- HiPr-amd adsorbed on Si-terminated CoSi2(111), HiPr-amd: N,N'-diisopropylacetamidine: rev-vdW-DF2 nearest surface Si distance from adsorbate N 1.92 Å, longest intra-adsorbate C-C bond length 1.53 Å, maximum C-N bond length within the adsorbate 1.50 Å